Calculated properties

Crystal; Space group; Case; Theory; Remark; Result; measured
L11 CuNi; -; -; DFT-PBEsol; -; "average electron speed at the Fermi level 3.516 10⁵ m/s; highest spin magnetic moment among all atomic sites 0.094 μB"; -
BaO₃Si; P2₁2₁2₁, no. 19; -; vdW-DF-cx; doubtful: it includes the strain energy of another functional's geometry; ΔEf -3.13 eV/atom; formation enthalpy -388.7 kcal/mol (298 K)
HgMgSeTe; R3m, no. 160; antimony substitutional on selenium (Sb_Se), substitution level 1/7; DFT-r2SCAN; -; "lattice parameter a 4.443 Å; unit-cell parameter c 21.97 Å; average distance from the impurity site to the 4 nearest atoms 2.743 Å; relative variation of the volume per atom 1.077 %"; -
ZrTiCoSi2; I-4m2; -; DFT-r2SCAN; -; net magnetic moment μ 0.32 Bohr magnetons per atom; -
Al₃AsNP; P3m1, no. 156; (11-20)-oriented surface, d_slab = 7.3 Å; HSEsol; -; electron affinity (EA) 3.72 eV; -
Pt2Se3Te; P3m1; sheet, 2 layers; PBE+D3(BJ); doubtful; electron work function 4.75 eV; -
PbSSnTe; R3m, no. 160; -; PET-OMAD-S (machine-learned potential); doubtful: the cell is unstable against strain in DFT; "Voigt–Reuss–Hill shear modulus 22.69 GPa; E_Hill 58.51 GPa; C11 75.62 GPa; C12 26.83 GPa; C13 38.12 GPa; C33 59.39 GPa"; -
CCrMoN; P3m1, no. 156; -; DFT-PBE; doubtful; volume per atom 9.3 Å^3/atom; -